First-principles data

Crystal  Symmetry  Functional  Remark  net magnetization [μB/atom]
Hf₅NbC₅  C2/m, #12  r2SCAN meta-GGA  -  0.00
ordered Mg₀.₅Cd₀.₅SiP₂  I4̄, #82  r2SCAN+rVV10  -  0.00
InAlS3  P61  HSE06 hybrid DFT  -  0.00
Nb₂Te  P4/nmm, #129  r2SCAN+rVV10  -  0.00
Al₅As₃S₃  Cm, #8  HSE06+D3  -  0.00
Tm₄Ir₇Ge₆  Im3̄m, #229  r2SCAN meta-GGA  4f moments left out  0.00
V2O5  Cmcm  r2SCAN+U  -  0.00
La₁₁InGa₂₀O₄₈  F222, #22  HSE06 hybrid DFT  -  0.00